Calculated properties

| compound | space group | case | method | remark | result |
|---|---|---|---|---|---|
| Ti2Mo2Ru | I4/mmm | - | GGA-PBEsol | - | minimum optical phonon frequency ω_min at the Γ point (imaginary modes negative) 126.4 cm^-1; phonon-limited in-plane resistivity ρab at room temperature 4.797 uOhm cm; phonon-limited resistivity along the c axis at room temperature 15.17 uOhm cm; EPC constant λ 0.181; electronic mean free path at room temperature 17.66 nm |
| B2NP | P-4m2 | under 2 GPa pressure | GGA-PBEsol | - | minimum optical phonon frequency ω_min at the Γ point (imaginary modes negative) 398.2 cm^-1; average lattice thermal conductivity at room temperature 139.2 W/m·K; lattice contribution to the thermal conductivity normal to the c axis at room temperature 138.8 W/m·K; lattice thermal conductivity parallel to c (300 K) 139.8 W/m·K; directionally averaged lattice thermal conductivity at room temperature without isotope scattering 147.9 W/m·K |
| Ga2Se2Te | I4_1md | - | r²SCAN | - | minimum optical phonon frequency ω_min at the Γ point (imaginary modes negative) 45.01 cm^-1 |
| ordered Sc2Hf0.5Ti0.5Ir3 | C2/m | biaxial ε∥ = +0.5%, (100) plane | r²SCAN | - | minimum optical phonon frequency ω_min at the Γ point (imaginary modes negative) 57.62 cm^-1 |
| Zr2MoAu | P4/mmm | - | GGA-PBEsol | doubtful: differences from other cells or methods may come from unequal k-meshes, smearings or other settings | minimum optical phonon frequency ω_min at the Γ point (imaginary modes negative) 104.4 cm^-1 |
| Ga2Al2B3P7 | I-4m2 | - | PET-OMAD-S (machine-learned potential) | - | minimum optical phonon frequency ω_min at the Γ point (imaginary modes negative) 74.91 cm^-1; average lattice thermal conductivity at room temperature 47.33 W/m·K; lattice contribution to the thermal conductivity normal to the c axis at room temperature 59.47 W/m·K; directionally averaged lattice thermal conductivity at room temperature without isotope scattering 49.48 W/m·K |
| chalcopyrite CdSnAs2 | I-42d | - | PET-OMAD-S+D3(BJ) (machine-learned potential) | - | minimum optical phonon frequency ω_min at the Γ point (imaginary modes negative) 39.80 cm^-1 |
| CaWF6 | P312 | - | r²SCAN | doubtful: differences from other cells or methods may come from unequal k-meshes, smearings or other settings | minimum optical phonon frequency ω_min at the Γ point (imaginary modes negative) 74.22 cm^-1 |
| NiGaO3 | P6_3/mmc | biaxial ε∥ = -1%, (11-20) plane | r²SCAN | - | minimum optical phonon frequency ω_min at the Γ point (imaginary modes negative) 61.60 cm^-1 |
| Cd2ZnO3 | Cc | - | SevenNet-0 (machine-learned potential) | - | minimum optical phonon frequency ω_min at the Γ point (imaginary modes negative) 55.45 cm^-1 |
| barium zincate (BaZnO2) | P3_121 | -2.4% [0001] uniaxial strain | GGA-PBEsol | - | minimum optical phonon frequency ω_min at the Γ point (imaginary modes negative) 72.76 cm^-1; average ε∞ 4.266; isotropically averaged refractive index n(λ → ∞) 2.065; refractive index difference ne − no 0.004 |
| LiSnAs | R-3m | biaxial ε∥ = -3%, (10-10) plane | GGA-PBEsol | - | minimum optical phonon frequency ω_min at the Γ point (imaginary modes negative) 65.80 cm^-1 |